DFT results

We ran r2SCAN meta-GGA on YLu3Cu4C4 in I-42m and found that its E_mix (ref. YCuC and LuCuC, both P42/mmc) is 1.466 meV per atom.

We ran r2SCAN+SOC on Cu₂LuYC₂ in Fmmm, no. 69 and found that its E_mix (ref. YCuC and LuCuC, both P42/mmc) is 3.730 meV per atom.